formula  space group  method  theoretical band gap Eg [eV]  observed
ZrS3  P21/m  rVV10  1.16  optical gap 2.17 eV (monoclinic, single crystal, optical transmission)